Crystal; Symmetry; Case; Method; Remark; Result; measured
RbLi₂PBr₆; R-3, No. 148; -; SCAN+rVV10; -; average volume per atom 30.6 A^3/atom; -
Ti2Si3C5; P3m1; on the lattice of W2Si3C5; HSE06; -; calculated band-gap energy 1.08 eV; -
Ag₂ScGaSSe₃; P1, No. 1; -; SG4; -; calculated band-gap energy 1.47 eV; -
Ba₂AuP; R3m, No. 160; -; MS2; -; calculated band-gap energy 0.85 eV; -
TiZrSnS₆; Cm, No. 8; -; HSE06+D3(BJ); doubtful: the cell and its end members may not have kept one structure; E_mix (ref. TiSn₂S₆ and TiZr₂S₆, both C2/m) 14.80 meV/atom; -
Hf₃Cu; P4/mmm, No. 123; -; PET-OMat-S (machine-learned potential); -; lowest Γ-point phonon frequency excluding acoustic modes (imaginary reported as negative) 88.06 cm⁻¹; -
Na2CaGeCl6; R3; at 0.5 GPa; r2SCAN; -; volume strain εV -1.639 %; -
CaNiF₆; R-3, No. 148; -; r2SCAN; without LO-TO splitting; top zone-centre optical mode 643 cm⁻¹; -
Ti2RhPtSi2; P-6m2; on the lattice of Ti2RhPtGa2; HSE06; -; density of states within about 0.2 eV of the Fermi energy 0.441 states/eV per atom; -
tetragonal lead(II) titanate; -; -; PBEsol; -; "orientationally averaged electronic relative permittivity εr,∞ 6.992; n_avg (long-wavelength limit, mean over directions) 2.644; ne − no -0.106"; electronic permittivity 7 (300 K), refractive index 2.75 (tetragonal, at 589 nm)
CdGaAsS; R3m, No. 160; -; r2SCAN; -; "a-axis length 4.049 Å; lattice parameter c 20.21 Å; density ρ 5.017 g/cm³; average distance from each atom to its closest neighbor 2.419 Å"; -
FePtCu₂; P4mm, No. 99; lattice parameters set to FeNiCu₂ values; r2SCAN; -; magnetic moment 0.76 μ_B/atom; -